Computed values

- substrate-free HfO<sub>2</sub> film 6 cation layers thick, cut parallel to the (001) plane of the tetragonal P42/nmc crystal, planes indexed using lattice constants 3.6, 3.6, 5.2 Å, after adsorption of 1 HCl on each face of the 25 Å² cell: r2SCAN+rVV10 (remark: not checked against measurements; the film left that phase as it relaxed, and what it became depends on the search; sensitive to the arrangement of H) average bond length d<sub>avg</sub> of O coordinated to 4 metal atoms at the surface with lower E<sub>vac</sub> 2.19 Å, average Bader charge Q<sub>B</sub> of oxygen with 4 neighbouring cations at the face where the vacuum level is lower -1.35 e, average bond length d of OH with 2 cation neighbors on the lower-vacuum-level side 2.11 Å, mean Bader charge on OH coordinated to 2 cations on the lower-vacuum-level side -0.66 e
- a free-standing (001) film of 6 cation layers cut from polar orthorhombic (Pca21) Hf0.5Zr0.5O2, polar axis c, Hf and Zr in alternate planes, with 2 NH3 taken up on each face per 26 Å² cell, faces named by its polarization as cut: r2SCAN+rVV10 (remark: not checked against measurements; the film left that phase as it relaxed, and what it became depends on the search) average bond length of 4-fold coordinated O at the negative polar surface 2.18 Å, average Bader charge of O bonded to 4 cations at the negative polar face -1.36 e, average length of the bond from OH to its 1 coordinating metal ion at the negative polar termination 2.09 Å, mean net charge from Bader analysis of OH with 1 cation neighbour on the polarisation's negative face -0.70 e
- a free-standing (111) film of 5 cation layers cut from polar orthorhombic (Pca21) ZrO2, polar axis c, with 1 × (NH2⁻ added on the positive face and H⁺ added on the negative face) per 46 Å² cell: r2SCAN+rVV10 (remark: not checked against measurements) mean d(M–O_4c) at the P⁺ surface 2.20 Å, average Bader charge of O_4c on the P+ surface -1.35 e
- freestanding (10-10)-oriented film of wurtzite ZnO (P63mc, 6 cation layers thick), 2×1 cell, with 1 × (O replaced by 2 Cl) on each face per 34 Å² cell: r2SCAN+rVV10 (remark: not checked against measurements) average surface M–O_4c bond length 1.98 Å, avg. Bader charge of surface O (CN = 4) -1.26 e
- unsupported MgO(110) film (NaCl structure, Fm-3m, 10 cation layers), bare slab subjected to a biaxial strain of +2%: r2SCAN+rVV10 (remark: not checked against measurements) average surface M–O_4c bond length 2.08 Å, avg. Bader charge of surface O (CN = 4) -1.64 e